Computed values

- MgVO₃ (space group Cmcm), temperature: 300: Boltzmann equation in PET-OMat, on a structure that the potential relaxed and DFT didn't average phonon thermal conductivity at room temperature from Boltzmann transport with an ML potential 10.82 W m-1 K-1, largest eigenvalue of the κl tensor at room temperature (MLIP + BTE) 10.99 W m-1 K-1, lowest principal lattice thermal conductivity (LTC) at room temperature from a phonon BTE calculation with a machine learning potential (MLP) 10.65 W m-1 K-1, max-to-min anisotropy ratio of the phonon thermal conductivity at room temperature from BTE calculations with a machine-learned force field 1.03, isotropic average of κl at room temperature in the absence of isotopic disorder (MLFF-based Boltzmann transport calculation) 10.89 W m-1 K-1, average fractional linewidth Γ/ω at room temperature from the phonon BTE with an ML potential 1.86 %
- Ru₂NbGa (space group Fm3̄m), temperature: 300: Boltzmann equation in PET-MAD, on a structure that the potential relaxed and DFT didn't average phonon thermal conductivity at room temperature from Boltzmann transport with an ML potential 26.92 W m-1 K-1, largest eigenvalue of the κl tensor at room temperature (MLIP + BTE) 26.92 W m-1 K-1, lowest principal lattice thermal conductivity (LTC) at room temperature from a phonon BTE calculation with a machine learning potential (MLP) 26.92 W m-1 K-1, max-to-min anisotropy ratio of the phonon thermal conductivity at room temperature from BTE calculations with a machine-learned force field 1.00, isotropic average of κl at room temperature in the absence of isotopic disorder (MLFF-based Boltzmann transport calculation) 32.50 W m-1 K-1, average fractional linewidth Γ/ω at room temperature from the phonon BTE with an ML potential 0.26 %
- RuIr₂ZnGa₂Ge₂ (space group Pnn2), temperature: 300: Boltzmann equation in PET-MAD, on a structure that the potential relaxed and DFT didn't average phonon thermal conductivity at room temperature from Boltzmann transport with an ML potential 0.90 W m-1 K-1, largest eigenvalue of the κl tensor at room temperature (MLIP + BTE) 0.96 W m-1 K-1, lowest principal lattice thermal conductivity (LTC) at room temperature from a phonon BTE calculation with a machine learning potential (MLP) 0.82 W m-1 K-1, max-to-min anisotropy ratio of the phonon thermal conductivity at room temperature from BTE calculations with a machine-learned force field 1.18, isotropic average of κl at room temperature in the absence of isotopic disorder (MLFF-based Boltzmann transport calculation) 0.91 W m-1 K-1, average fractional linewidth Γ/ω at room temperature from the phonon BTE with an ML potential 4.23 %
- Ba5Sn2Te2O15 (space group P-3m1), temperature: 300: Boltzmann equation in PET-MAD, on a structure that the potential relaxed and DFT didn't average phonon thermal conductivity at room temperature from Boltzmann transport with an ML potential 2.85 W m-1 K-1, largest eigenvalue of the κl tensor at room temperature (MLIP + BTE) 3.38 W m-1 K-1, lowest principal lattice thermal conductivity (LTC) at room temperature from a phonon BTE calculation with a machine learning potential (MLP) 1.81 W m-1 K-1, max-to-min anisotropy ratio of the phonon thermal conductivity at room temperature from BTE calculations with a machine-learned force field 1.87, isotropic average of κl at room temperature in the absence of isotopic disorder (MLFF-based Boltzmann transport calculation) 2.90 W m-1 K-1, average fractional linewidth Γ/ω at room temperature from the phonon BTE with an ML potential 2.44 %
- Tl₂Pt₃Sb₂O₁₂ (space group C2/m), temperature: 300: Boltzmann equation in PET-MAD, on a structure that the potential relaxed and DFT didn't average phonon thermal conductivity at room temperature from Boltzmann transport with an ML potential 43.42 W m-1 K-1, largest eigenvalue of the κl tensor at room temperature (MLIP + BTE) 70.02 W m-1 K-1, lowest principal lattice thermal conductivity (LTC) at room temperature from a phonon BTE calculation with a machine learning potential (MLP) 0.45 W m-1 K-1, max-to-min anisotropy ratio of the phonon thermal conductivity at room temperature from BTE calculations with a machine-learned force field 156.84, isotropic average of κl at room temperature in the absence of isotopic disorder (MLFF-based Boltzmann transport calculation) 45.21 W m-1 K-1, average fractional linewidth Γ/ω at room temperature from the phonon BTE with an ML potential 1.10 %
- CsNiO₂ (space group C2/m), temperature: 300: Boltzmann equation in PET-OMat, on a structure that the potential relaxed and DFT didn't average phonon thermal conductivity at room temperature from Boltzmann transport with an ML potential 2.81 W m-1 K-1, largest eigenvalue of the κl tensor at room temperature (MLIP + BTE) 7.05 W m-1 K-1, lowest principal lattice thermal conductivity (LTC) at room temperature from a phonon BTE calculation with a machine learning potential (MLP) 0.61 W m-1 K-1, max-to-min anisotropy ratio of the phonon thermal conductivity at room temperature from BTE calculations with a machine-learned force field 11.56, isotropic average of κl at room temperature in the absence of isotopic disorder (MLFF-based Boltzmann transport calculation) 3.06 W m-1 K-1, average fractional linewidth Γ/ω at room temperature from the phonon BTE with an ML potential 7.75 %
- MgSnVO3F3 (space group Pmn21), temperature: 300: Boltzmann equation in PET-OMat, on a structure that the potential relaxed and DFT didn't average phonon thermal conductivity at room temperature from Boltzmann transport with an ML potential 8.51 W m-1 K-1, largest eigenvalue of the κl tensor at room temperature (MLIP + BTE) 13.34 W m-1 K-1, lowest principal lattice thermal conductivity (LTC) at room temperature from a phonon BTE calculation with a machine learning potential (MLP) 4.49 W m-1 K-1, max-to-min anisotropy ratio of the phonon thermal conductivity at room temperature from BTE calculations with a machine-learned force field 2.97, isotropic average of κl at room temperature in the absence of isotopic disorder (MLFF-based Boltzmann transport calculation) 8.60 W m-1 K-1, average fractional linewidth Γ/ω at room temperature from the phonon BTE with an ML potential 1.62 %
- TlCuCd₂Sb₂S₆ (space group I4̄2m), temperature: 300: Boltzmann equation in PET-MAD, on a structure that the potential relaxed and DFT didn't average phonon thermal conductivity at room temperature from Boltzmann transport with an ML potential 0.48 W m-1 K-1, largest eigenvalue of the κl tensor at room temperature (MLIP + BTE) 0.50 W m-1 K-1, lowest principal lattice thermal conductivity (LTC) at room temperature from a phonon BTE calculation with a machine learning potential (MLP) 0.42 W m-1 K-1, max-to-min anisotropy ratio of the phonon thermal conductivity at room temperature from BTE calculations with a machine-learned force field 1.19, isotropic average of κl at room temperature in the absence of isotopic disorder (MLFF-based Boltzmann transport calculation) 0.48 W m-1 K-1, average fractional linewidth Γ/ω at room temperature from the phonon BTE with an ML potential 3.68 %